At the HSE06-D3(BJ)//r2SCAN+rVV10 level, a neutral S atom on N's site in H-covered GaN(000-1) (H on three top atoms in four, 1.05 nm² cell) (remark: r2SCAN+rVV10 missed its lab check; its electronic state is in doubt; the polar slab has an unscreened field) shows a ΔE_seg, 5th atomic layer → threefold outermost-layer site (< 0 if favourable) of -1.63 eV and a segregation energy from the fifth to the third atomic layer (negative if favorable) of -0.14 eV.